Calculated properties

ordered Ge0.5Si0.5O2 (I-4, no. 82), temperature: 300; Boltzmann equation in PET-MAD, on a structure that the potential relaxed and DFT didn't; Tr(κL)/3 at 300 K (BTE, ML interatomic potential): 14.04 W/m-K; largest eigenvalue of the κl tensor at 300 K (MLIP + BTE): 15.64 W/m-K; lattice thermal conductivity along the least conductive direction at 300 K (BTE, machine-learned potential): 10.84 W/m-K; κph anisotropy ratio (max/min, 300 K, MLFF + BTE): 1.44; average isotopically pure lattice thermal conductivity at 300 K (BTE, machine-learning potential): 14.19 W/m-K; mean relative phonon linewidth at 300 K (BTE, machine-learning potential): 1.70 %